Computed values

We ran DFT (LDA) on C4H6 (C2/m) (remark: doubtful: it includes the strain energy of another functional's geometry) and found that its E_form is 0.04 eV atom⁻¹.
We ran DFT (r2SCAN) on Sr2UCdO6 (Fm-3m) and found that its E_form is -2.84 eV atom⁻¹.
We ran DFT (r2SCAN) on CsFI (I4/mmm) and found that its E_form is -2.03 eV atom⁻¹.
We ran DFT (LDA) on Ag3Ba2S2Se2 (I4/mmm) (remark: doubtful: it includes the strain energy of another functional's geometry) and found that its E_form is -0.96 eV atom⁻¹.
When I6K2PbSr (Fm-3m) is calculated with DFT (LDA) (remark: doubtful: it includes the strain energy of another functional's geometry), the E_form is -1.53 eV atom⁻¹.
When Cu7Ni3 (C2/m) is calculated with DFT (r2SCAN), the E_form is 0.03 eV atom⁻¹.
We ran hybrid DFT (HSE06) on AlAu5 (P4/mmm) (remark: doubtful: it relaxed to a cell whose proportions differ from the given one's by over 8%) and found that its E_form is -0.14 eV atom⁻¹.
We ran OFR2 on Al5RuTi4 (P4/mmm) (remark: doubtful: it includes the strain energy of another functional's geometry) and found that its E_form is -0.45 eV atom⁻¹.
We ran hybrid DFT (HSE06) on Mo3Nb4W2 (P-3m1) (remark: doubtful: it includes the strain energy of another functional's geometry) and found that its E_form is -0.11 eV atom⁻¹.
We ran PET-OMat-S (machine-learned potential) on Ag2CuInS4 (Ama2) and found that its E_form is -0.21 eV atom⁻¹.
When Ti2InC (R3m) is calculated with DFT (r2SCAN), the E_form is -0.80 eV atom⁻¹.
We ran r2SCAN+rVV10 on Cl5Cs3Mn (I4/mcm) and found that its E_form is -2.17 eV atom⁻¹.
We ran r2SCAN+rVV10 on Pb2Se6Te (C2/m) and found that its E_form is -0.16 eV atom⁻¹.
We ran DFT (r2SCAN) on Al3Ni4Pt (P4/mmm) and found that its E_form is -0.63 eV atom⁻¹.
We ran SevenNet-l3i5 (machine-learned potential) on HgPb4SeTe4 (I4/mmm) and found that its E_form is -0.35 eV atom⁻¹.
When CuGa2Te4 (I-42m) (starting from the I-42m structure) is calculated with r2SCAN+SOC, the E_form is -0.31 eV atom⁻¹.